First-principles data

formula, symmetry, system, functional, remark, result
solution-phase reaction H3PO4 + [TiO(OH)4]²⁻ → H2O + [Ti(PO4)(OH)3(H2O)]²⁻ (solvent: water), -, "ligand, in any protonation state: phosphate", ωB97M-V/C-PCM//B3LYP-D4 with no outer waters, "not checked against measurements, and ωB97M-V/SMD's mean absolute error on binding constants is 8.1 log units", decadic logarithm of K_eq at 25 °C 24.7
reaction Ti(CH3)Cl3(g) + 7/4 Si2H6(g) → TiSi2(s) + 3/2 SiCl2(g) + 19/4 H2(g) + CH4(g), -, -, RPBE//rev-vdW-DF2, "this method missed its lab check, putting depositions too far uphill", electronic energy of reaction 0.92 eV; reaction Gibbs energy at 200 °C with all gaseous species at partial pressures of 1 bar -1.50 eV; reaction Gibbs energy at 300 °C with all gaseous species at partial pressures of 1 bar -1.97 eV; reaction Gibbs energy at 400 °C with all gaseous species at partial pressures of 1 bar -2.44 eV
ZrPtSi, Pnma, "r2SCAN structure, axes b < a < c", LAK, -, G/A (ballistic) across (001) 0.0498 ×10¹⁵ S/m²; G/A (ballistic) across (100) 0.0445 ×10¹⁵ S/m²; G/A (ballistic) across (010) 0.0645 ×10¹⁵ S/m²; G/A (ballistic) across (110) 0.0616 ×10¹⁵ S/m²; G/A (ballistic) across (101) 0.0477 ×10¹⁵ S/m²; G/A (ballistic) across (011) 0.0616 ×10¹⁵ S/m²
"loss of one H atom from adsorbed CH3C(C)C(C)CH2 to the Ru(10-15) surface, leaving CH2C(C)C(C)CH2* and H*", -, -, harmonic transition-state theory on r2SCAN+rVV10//rev-vdW-DF2, the same calculation in rev-vdW-DF2 missed its lab check on barriers, "log10(k_1/s⁻¹), forward step, T = 200 °C 5.8; log10(k_1/s⁻¹), forward step, T = 300 °C 7.0; log10(k_1/s⁻¹), forward step, T = 400 °C 7.8; log10 of the reverse rate constant in s⁻¹ at 300 °C, per site at unit coverages 3.9"